Calculated properties

At the scalar-relativistic r2SCAN level, a free pair of neutral cadmium and xenon atoms (spin treatment: unrestricted, state: lowest found) shows a twice the total spin projection (2S_z) at 0.35 Å of 0.00, a twice the total spin projection (2S_z) at 0.4 Å of 0.00, a twice the total spin projection (2S_z) at 0.45 Å of 0.00, a twice the total spin projection (2S_z) at 0.5 Å of 0.00, a twice the total spin projection (2S_z) at 0.7 Å of 4 and a twice the total spin projection (2S_z) at 0.8 Å of 2.
At the scalar-relativistic ωB97M-V level, a free pair of neutral phosphorus and rhodium atoms (spin treatment: unrestricted, state: lowest found) (remark: unlike r2SCAN's) shows a twice the total spin projection (2S_z) at 0.7 Å of 0.00 and a twice the total spin projection (2S_z) at 1.3 Å of 0.00.
According to scalar-relativistic r2SCAN, a free pair of neutral niobium and technetium atoms (spin treatment: unrestricted, state: lowest found) has a twice the total spin projection (2S_z) at 0.9 Å of 0.00, a twice the total spin projection (2S_z) at 1 Å of 0.00 and a twice the total spin projection (2S_z) at 1.8 Å of 0.00.
At the scalar-relativistic CCSD(T) level, a free pair of neutral silicon and krypton atoms (spin treatment: unrestricted, state: lowest found) (remark: unlike r2SCAN's) shows a twice the total spin projection (2S_z) at 0.6 Å of 2 and a twice the total spin projection (2S_z) at 0.7 Å of 2.